Computed values

* β-MnSe: r²SCAN net magnetization 0.00 Bohr magnetons per atom
* Lu2 O6 Ru1 (P1̄): r²SCAN mass density 8.31 g/cm³, energy relative to the most stable decomposition products 20 meV atom⁻¹, cohesion energy 6.13 eV atom⁻¹
* Fe1 Ga1 Ni1 O5 Zn1 (Pm): r2SCAN+U mass density 5.71 g/cm³, energy relative to the most stable decomposition products 90 meV atom⁻¹
* Cu1 Mo1 Ru2 (Cmcm): r²SCAN mean atomic volume 13.5 Å³/atom